First-principles data

Formula	Case	Method	Remark	Hirshfeld partial charge of the reacting N at the TS [e]	Hirshfeld partial charge of the reacting S at the TS [e]	Hirshfeld partial charge of the reacting H at the TS [e]
amorphous Si3N4 with 4.3 NH2 and 4.3 NH per nm²	reaction NH2* + H2S → SH* + NH3 (surface group's replacement), 1.16 nm² cell	r2SCAN+rVV10	one patch of a glass that a learned potential made	-0.14	-0.29	0.12